monoclinic TiZrO<sub>4</sub> [P2/c, monoclinic] (at 300 K) was studied in r²SCAN, where its median phonon MFP for thermal transport equals 14 nm, its median group velocity of heat-carrying phonons equals 3.8 km/s and its τ<sub>median</sub> of heat-conducting phonons equals 3.4 ps. hexagonal BaAs<sub>2</sub>O<sub>6</sub> [P6<sub>3</sub>/mcm, hexagonal] (at 600 K) was studied in r²SCAN, where its median phonon MFP for thermal transport equals 13 nm, its median group velocity of heat-carrying phonons equals 3.1 km/s and its τ<sub>median</sub> of heat-conducting phonons equals 5.6 ps. Within r²SCAN+rVV10, monoclinic BaSeF [C2/m, monoclinic] is found to have a first moment of the normalized barium partial phonon density of states of 99 cm-1, a first moment of the normalized selenium partial phonon density of states of 125 cm-1 and a first moment of the normalized fluorine partial phonon density of states of 220 cm-1. tetragonal MnCaGe [P4/nmm, tetragonal] (at 600 K) was studied in r²SCAN, where its frequency below which phonons contribute 50% of κ<sub>L</sub> equals 76 cm-1 and its frequency below which phonons contribute 90% of κ<sub>L</sub> equals 170 cm-1. Within r²SCAN, MgZnPdF6 [P-31c] (at 300 K) is found to have a lattice heat conductivity of 6.6 W/mK, a lattice contribution to thermal conductivity in the isotopically pure limit of 6.7 W/mK, a lattice thermal conductivity of a polycrystal with 100 nm grains of 4.4 W/mK, a lattice contribution to the thermal diffusivity of 2.3 mm²/s, a constant-volume volumetric heat capacity ρc_v of 2.93 MJ/(m³ K) and a heat-capacity-weighted anharmonic phonon linewidth as a percentage of frequency of 2.1. monoclinic Nb<sub>2</sub>La<sub>5</sub>O<sub>12</sub> [C2/m, monoclinic] was studied in r²SCAN, where its maximum phonon wavenumber equals 719 cm-1, its mean phonon frequency equals 298 cm-1, its equivalent Debye temperature for the first phonon frequency moment equals 571 K, its widest phononic band gap equals 0 cm-1, its zero-point energy (ZPE) equals 55.4 meV per atom and its specific heat c<sub>v</sub> at 298 K equals 0.364 J/g·K. Within r²SCAN, tetragonal MgNaAs [P4/nmm, tetragonal] (at 300 K) is found to have a 50% quantile of the κ<sub>L</sub>-weighted phonon frequency distribution for a 100 nm grain size of 83 cm-1 and a 90% quantile of the κ<sub>L</sub>-weighted phonon frequency distribution for a 100 nm grain size of 273 cm-1. hexagonal NH<sub>4</sub>In(C<sub>2</sub>O<sub>4</sub>)<sub>2</sub>·2H<sub>2</sub>O [P6<sub>2</sub>22, hexagonal] was studied in r²SCAN+rVV10 and r²SCAN, where its electron Fröhlich coupling constant equals 16.9, its Fröhlich coupling constant α for holes equals 22.0 and its mean energy of the longitudinal polar phonons equals 37 meV.